| formula | space group | method | hydrostatic bulk modulus [GPa] |
|---|---|---|---|
| BaBi(SeO3)2Cl | Cmc21, No. 36 | r2SCAN | 50.6 |
| Y(SeO3)F | P-1, No. 2 | r2SCAN | 24.4 |
| CoTa4Te4 | Pbam, No. 55 | r²SCAN+rVV10 | 22.4 |
| MgIr3(SO4)6 | R3 | r2SCAN | 67.1 |
| Sc5Ni2Cu | I4/mcm, No. 140 | r2SCAN | 75.9 |
| SrC2O4·H2O | P-1, No. 2 | r2SCAN | 22.2 |
| LaCrO4F | C2/m, No. 12 | r2SCAN | 55.5 |
| Hf7P4 | C2/m, No. 12 | r2SCAN | 157 |
| La5In3S | P-1, No. 2 | r2SCAN | 44.6 |
| La2Ir3PtP4 | P-4m2, No. 115 | r2SCAN | 173 |
| Y2(CO3)3 | I213, No. 199 | r2SCAN | 69.3 |
| Ca10Ge6F | I-42m | r2SCAN | 44.1 |
| LaYO2(CN2) | P3m1, No. 156 | r2SCAN | 115 |
| Ca10(PO4)6Se | P-3, No. 147 | r2SCAN | 87.5 |
| MgSb2F8 | C2/m, No. 12 | r²SCAN+rVV10 | 30.7 |
| Ca5Ta4O15 | P-3c1, No. 165 | r2SCAN | 154 |